Simulation summary

## MgHg3SeTe3 [R3m, #160], (11-20)-oriented surface, thickness t = 11.3 Å
r²SCAN+D4 results
calculated band gap: 0.9 eV

## CaRh2GaSi [I4mm, #107]
HSE06 results
electronic DOS in a window of about ±0.4 eV centered on the Fermi energy: 0.314 states/eV per atom

## Tl2ReCl6 [Fm-3m, #225], bromine-on-chlorine substitution (Br_Cl), site fraction 1/24
GGA-PBEsol results
remark: not the ground state
total spin moment ms of the cell: 12 Bohr magnetons
largest local spin magnetic moment μ_spin: 1.874 Bohr magnetons

## NdCuGa3 [I4mm], (100) surface, 4.2 Å film
SOGGA results
remark: doubtful: it includes the strain energy of another functional's geometry
surface energy per unit area: 1.3 J/m2

## NbGe [P213], (001) surface, 7.6 Å film
GGA-PBEsol results
surface energy per unit area: 1.9 J/m2

## NiCuAl3, (11-20)-oriented film, slab thickness of about 8 Å
r²SCAN results
electronic DOS in a window of about ±0.2 eV centered on the Fermi energy: 0.460 states/eV per atom

## LaNiGe2 [Pnma, #62], (001)-oriented surface, thickness t = 5.2 Å
GGA-PBEsol results
remark: doubtful
electronic DOS in a window of about ±0.2 eV centered on the Fermi energy: 0.567 states/eV per atom

## rock-salt SnTe [Fm-3m, #225], iron-on-tin substitution (Fe_Sn), site fraction 1/16
HSE06 results
remark: doubtful: the moment doesn't fit the electron count, so bands are partly filled on this k-mesh
calculated HOMO-LUMO energy gap ΔEHL: 0.000 eV
total spin moment ms of the cell: 4.244 Bohr magnetons
largest local spin magnetic moment μ_spin: 3.511 Bohr magnetons

## TiTe4, (110)-oriented film, ~14 Å thick, outermost Te replaced by S
r²SCAN results
remark: doubtful
electronic DOS in a window of about ±0.2 eV centered on the Fermi energy: 0.264 states/eV per atom

## RbTlZn2Sb2 [P-3m1], (11-20) surface, 6.8 Å film
r²SCAN results
mean nearest-neighbour (NN) spacing: 2.846 Å
separation of the film's two opposite outermost atomic planes: 5.222 Å
closest atom–atom distance: 2.498 Å

## FeZn2 [Cmcm, #63]
r²SCAN results
a-axis lattice constant: 2.621 Å
lattice parameter b: 14.12 Å
c-axis lattice parameter: 4.231 Å
ρ: 7.913 g/cm³
mean nearest-neighbour (NN) spacing: 2.563 Å
closest atom–atom distance: 2.516 Å

## Sr4Mg5La [P4/mmm, #123], (110)-oriented surface, thickness t = 11.5 Å
GGA-PBEsol results
calculated band gap: 0.0 eV

## PtNi2 [C2/m, #12], (010)-oriented surface, thickness t = 7.3 Å
GGA-PBEsol results
magnetization M: 0.6 μB per atom

## CuZnAs [Cmc2_1, #36], silicon-on-arsenic substitution (Si_As), site fraction 1/8
LDA results
electronic DOS in a window of about ±0.4 eV centered on the Fermi energy: 0.114 states/eV per atom

## Ca2In8Sn [Cmmm, #65], strontium-on-calcium substitution (Sr_Ca), site fraction 1/6
HSE06 results
electronic DOS in a window of about ±0.4 eV centered on the Fermi energy: 0.438 states/eV per atom

## ZnWN2 [P6_3/mmc, #194], (11-20)-oriented surface, thickness t = 7.2 Å
GGA-PBEsol results
surface energy per unit area: 2.8 J/m2

## Ba6In2O [P2_1/c, #14], neutral nitrogen interstitial (N_i), simulation box of 36 atoms
r²SCAN results
electronic DOS in a window of about ±0.4 eV centered on the Fermi energy: 0.907 states/eV per atom

## YGaSe2 [R-3m, #166], (11-20)-oriented surface, thickness t = 8.1 Å
WC results
remark: doubtful: it includes the strain energy of another functional's geometry
surface energy per unit area: 0.7 J/m2

## MnAl2Ga [P4_2/mnm, #136]
MACE-MPA-0 (machine-learned potential) results
GH: 53.27 GPa
modulus of elasticity (Hill average): 134.9 GPa
single-crystal elastic constant C11: 147.0 GPa
single-crystal elastic constant C12: 61.98 GPa
single-crystal elastic constant C13: 76.40 GPa
single-crystal elastic constant C33: 143.2 GPa

## ThRuSi3 [I4mm], As substituting for Si (4-fold site), 1 in 15
HSE06 results
electronic DOS in a window of about ±0.4 eV centered on the Fermi energy: 0.292 states/eV per atom

## TiAl7 [C2/m]
GGA-PBEsol results
a-axis lattice constant: 4.986 Å
lattice parameter b: 2.868 Å
c-axis lattice parameter: 18.26 Å

## CsPbAs [R3m], (010) surface, 19.6 Å film
HSE06 results
EA: 2.2 eV

## CsCN5O2 [Cc, #9]
r²SCAN results
mean atomic volume: 17 Å³ per atom

## VSiSb [P4/nmm, #129], (100)-oriented surface, thickness t = 7.0 Å
r²SCAN results
surface energy per unit area: 1.5 J/m2